Simulation summary

compound	space group	functional	result
tetragonal Li2KI3	P-4m2	r²SCAN+rVV10	3p orbital population per K atom (occupied states) 6.0; normalized first moment of the occupied K 3p projected density of states about the VBM -13.02 eV; 5p orbital population per I atom (occupied states) 5.7; normalized first moment of the occupied I 5p projected density of states about the VBM -1.18 eV
orthorhombic Al2Pd2Ca3	Pbcm	r2SCAN	4d orbital population per Pd atom (occupied states) 9.5; occupied Pd 4d band centre relative to EF -3.30 eV; 3p orbital population per Al atom (occupied states) 2.8; occupied Al 3p band centre relative to EF -1.77 eV
monoclinic KAsSeS	Cc	r²SCAN+rVV10	3p orbital population per K atom (occupied states) 6.0; normalized first moment of the occupied K 3p projected density of states about the VBM -12.78 eV; 4s orbital population per As atom (occupied states) 1.8; normalized first moment of the occupied As 4s projected density of states about the VBM -10.33 eV; 4p orbital population per As atom (occupied states) 2.9; 4p orbital population per Se atom (occupied states) 4.5
cubic CsCmO3	Pm-3m	r2SCAN	2p orbital population per O atom (occupied states) 4.7; occupied O 2p band centre relative to EF -1.83 eV
tetragonal BiPt5Mn	P4/mmm	r2SCAN	3d orbital population per Mn atom (occupied states) 5.5; occupied Mn 3d band centre relative to EF -2.85 eV; 5d orbital population per Pt atom (occupied states) 9.0; occupied Pt 5d band centre relative to EF -3.22 eV; 6s orbital population per Bi atom (occupied states) 1.8; occupied Bi 6s band centre relative to EF -11.49 eV
Gd2Sn2O7	Fd-3m	r2SCAN	5d orbital population per Gd atom (occupied states) 1.1; normalized first moment of the occupied Gd 5d projected density of states about the VBM -2.42 eV; 4f orbital population per Gd atom (occupied states) 7.1; normalized first moment of the occupied Gd 4f projected density of states about the VBM -2.45 eV; 5s orbital population per Sn atom (occupied states) 0.7; normalized first moment of the occupied Sn 5s projected density of states about the VBM -6.09 eV
orthorhombic AlRuTh	Pnma	r2SCAN	3p orbital population per Al atom (occupied states) 1.9; occupied Al 3p band centre relative to EF -2.81 eV
cubic IrKCs2F6	Fm-3m	r2SCAN	2p orbital population per F atom (occupied states) 5.7; normalized first moment of the occupied F 2p projected density of states about the VBM -4.78 eV
KNaY2F8	Pmmm	r2SCAN	3p orbital population per K atom (occupied states) 6.0; normalized first moment of the occupied K 3p projected density of states about the VBM -8.84 eV; 4d orbital population per Y atom (occupied states) 0.9; normalized first moment of the occupied Y 4d projected density of states about the VBM -2.34 eV; 2p orbital population per F atom (occupied states) 5.6; normalized first moment of the occupied F 2p projected density of states about the VBM -1.49 eV
tetragonal ordered BeSe0.5S0.5	P-4m2	r2SCAN	4p orbital population per Se atom (occupied states) 4.3; normalized first moment of the occupied Se 4p projected density of states about the VBM -2.56 eV; 3p orbital population per S atom (occupied states) 4.5; normalized first moment of the occupied S 3p projected density of states about the VBM -3.17 eV
triclinic C18H18INOS	P-1	r²SCAN+rVV10	2p orbital population per C atom (occupied states) 2.8; normalized first moment of the occupied C 2p projected density of states about the VBM -5.35 eV; 1s orbital population per H atom (occupied states) 0.7; normalized first moment of the occupied H 1s projected density of states about the VBM -5.83 eV; 2p orbital population per O atom (occupied states) 4.1; normalized first moment of the occupied O 2p projected density of states about the VBM -5.03 eV
La4IrSi	P21/m	r2SCAN	5d orbital population per La atom (occupied states) 2.2; occupied La 5d band centre relative to EF -1.78 eV; 4f orbital population per La atom (occupied states) 0.2; occupied La 4f band centre relative to EF -1.69 eV; 5d orbital population per Ir atom (occupied states) 7.9; occupied Ir 5d band centre relative to EF -2.81 eV
trigonal Ga2Co2YLa	P-3m1	r2SCAN	5d orbital population per La atom (occupied states) 2.2; occupied La 5d band centre relative to EF -1.96 eV; 4f orbital population per La atom (occupied states) 0.2; occupied La 4f band centre relative to EF -1.27 eV; 4d orbital population per Y atom (occupied states) 2.1; occupied Y 4d band centre relative to EF -2.29 eV
orthorhombic Au2RhBa6	Pnnm	r2SCAN	5p orbital population per Ba atom (occupied states) 6.0; occupied Ba 5p band centre relative to EF -14.35 eV; 4d orbital population per Rh atom (occupied states) 9.1; occupied Rh 4d band centre relative to EF -1.88 eV; 5d orbital population per Au atom (occupied states) 9.8; occupied Au 5d band centre relative to EF -4.81 eV
orthorhombic PtPdRhHf	Pmmm	r2SCAN	5d orbital population per Pt atom (occupied states) 8.9; occupied Pt 5d band centre relative to EF -3.54 eV
monoclinic Rh2Sr8N	C2/m	r²SCAN+rVV10	4d orbital population per Rh atom (occupied states) 9.1; occupied Rh 4d band centre relative to EF -1.62 eV; 2p orbital population per N atom (occupied states) 4.8; occupied N 2p band centre relative to EF -2.01 eV
Ag2CuSn	F-43m	r2SCAN	4d orbital population per Ag atom (occupied states) 9.8; occupied Ag 4d band centre relative to EF -5.36 eV; 3d orbital population per Cu atom (occupied states) 9.8; occupied Cu 3d band centre relative to EF -3.08 eV; 5s orbital population per Sn atom (occupied states) 1.6; occupied Sn 5s band centre relative to EF -7.78 eV
tetragonal Sn2TaTi5	P-4m2	r2SCAN	3d orbital population per Ti atom (occupied states) 2.9; occupied Ti 3d band centre relative to EF -1.31 eV; 5d orbital population per Ta atom (occupied states) 4.2; occupied Ta 5d band centre relative to EF -1.59 eV; 5s orbital population per Sn atom (occupied states) 1.3; occupied Sn 5s band centre relative to EF -8.33 eV
tetragonal Rh5Ca2B2Sb	P4/mbm	r2SCAN	4d orbital population per Rh atom (occupied states) 8.5; occupied Rh 4d band centre relative to EF -2.81 eV; 2p orbital population per B atom (occupied states) 2.5; occupied B 2p band centre relative to EF -4.08 eV; 5s orbital population per Sb atom (occupied states) 1.5; occupied Sb 5s band centre relative to EF -10.68 eV
tetragonal Ga2In6Mg3	I4/mmm	r2SCAN	5s orbital population per In atom (occupied states) 1.2; occupied In 5s band centre relative to EF -5.35 eV; 5p orbital population per In atom (occupied states) 2.2; occupied In 5p band centre relative to EF -3.27 eV; 4s orbital population per Ga atom (occupied states) 1.2; occupied Ga 4s band centre relative to EF -6.40 eV
InAs3O9	Cc	r2SCAN	4p orbital population per As atom (occupied states) 1.2; normalized first moment of the occupied As 4p projected density of states about the VBM -4.74 eV; 2p orbital population per O atom (occupied states) 4.9; normalized first moment of the occupied O 2p projected density of states about the VBM -2.23 eV
orthorhombic C2H6AlF4N5	Fdd2	r²SCAN+rVV10	3p orbital population per Al atom (occupied states) 0.5; normalized first moment of the occupied Al 3p projected density of states about the VBM -6.65 eV; 2p orbital population per C atom (occupied states) 1.9; normalized first moment of the occupied C 2p projected density of states about the VBM -7.16 eV; 2p orbital population per N atom (occupied states) 3.7; normalized first moment of the occupied N 2p projected density of states about the VBM -5.85 eV
monoclinic ScLa2K3Te6	C2/m	r²SCAN+rVV10	3p orbital population per K atom (occupied states) 6.0; normalized first moment of the occupied K 3p projected density of states about the VBM -13.62 eV; 5d orbital population per La atom (occupied states) 1.8; 4f orbital population per La atom (occupied states) 0.2; normalized first moment of the occupied La 4f projected density of states about the VBM -0.85 eV; 3d orbital population per Sc atom (occupied states) 1.6
monoclinic UTl3F7	Cm	r²SCAN+U	5f orbital population per U atom (occupied states) 2.6; normalized first moment of the occupied U 5f projected density of states about the VBM -1.11 eV; 2p orbital population per F atom (occupied states) 5.5; normalized first moment of the occupied F 2p projected density of states about the VBM -4.67 eV